Calculations on Pt replacing Ru in In3RuY (Pm-3m) (1 in 6) with r2SCAN+rVV10 (remark: doubtful: it includes the strain energy of another functional's geometry) yield a substitutional energy of -1.11 eV.
With evGW0@r2SCAN, we obtain for BC4CuN4 (P-43m) a calculated largest energy gap near the Fermi level of 5.608 eV and a calculated HOMO-LUMO energy gap ΔE_HL of 5.608 eV.
Calculations on Al4AsBiNSb (Pm) with r2SCAN yield an atomic volume of 23.9 Å³ per atom.
Calculations on N replacing C in CGe3Si4 (I-42m) (1 in 8) with r2SCAN (remark: doubtful) yield a substitutional energy of 0.01 eV.
Calculations on Ag replacing Mg in Au3Mg2Sc2Zn (P-4m2) (1 in 8) with PBEsol yield a substitutional energy of 0.65 eV.
Calculations on AlGa3Hf8S2 (P1) with r2SCAN yield an atomic volume of 18.7 Å³ per atom.
Calculations on a neutral Ca-on-Bi antisite in Bi2CaO8Ru (P2/m) (24-atom cell, from the pure elements) with r2SCAN yield an E_f of -3.41 eV.
Calculations on the (010) surface of Ga3AlBAs5 (Cm) (3.9 Å film) with r2SCAN yield an ionization energy of 5.59 eV.
Calculations on Ge replacing P in CrLaO8P2 (P-3) (1 in 6) with HSE06 (remark: doubtful) yield a calculated largest energy gap near the Fermi level of 2.056 eV.
With r2SCAN, we obtain for BaHO2V (P4/mmm) a density of states within about 0.4 eV of the Fermi energy of 0.266 states/eV per atom, a degree of spin polarisation around E_F of 99.89 % and a max. atomic spin moment m_s of 1.581 μ_B.
Calculations on a neutral Sn-site vacancy (site 4 of 4) in Au3Cu5Sn8 (P-3m1) (48-atom cell) with r2SCAN+SOC yield a density of states within about 0.4 eV of the Fermi energy of 0.334 states/eV per atom.
Calculations on the Ba2CaO6U (010) surface (P21/c) (9.1 Å film) with LDA yield an ionization energy of 5.00 eV.